Calculated properties

| Formula | Symmetry | System | Method | Remark | γ_surf [J/m²] |
|---|---|---|---|---|---|
| Hf2Co2Au | P4/mbm | (100) surface, 10.4 Å film | hybrid DFT (HSE06) | doubtful: it includes the strain energy of another functional's geometry | 2.1 |